Simulation summary

ZrTiFe7 in Cm / DFT (r2SCAN) (remark: doubtful: it includes the strain energy of another functional's geometry) / ΔE_f -0.06 eV atom⁻¹